Compound, Case, Theory, Remark, Result
interstitially incorporated C close to where the SiO₂ film meets the 4H-SiC(11̄00) substrate, "0.6 Å into the amorphous SiO2 from interface 2, bonded to 1 O + 1 Si at charge +2, bonded to 3 Si at charge -2", HISS, one site in one model; includes a wider rearrangement of the stack; its rebonding leaves an atom further out short of a bond; the defect moves or rebonds away from this site; the same calculation in HSE06 missed its lab check, "disproportionation energy U_eff for 2 D^q → D^(q+1) + D^(q−1), q = -1 0.75 eV"
an O vacancy near the interface of Al2O3 on As-terminated In0.5Ga0.5As(001), "5.2 Å into the amorphous Al2O3 from interface 1, the upper As-terminated (001) face of In0.5Ga0.5As against Al2O3, at a site bonded to 3 Al", HISS, one site in one model; not converged with the cell's size; a lower structure may be missing; the same calculation in HSE06 missed its lab check, "disproportionation energy U_eff for 2 D^q → D^(q+1) + D^(q−1), q = +1 -0.14 eV"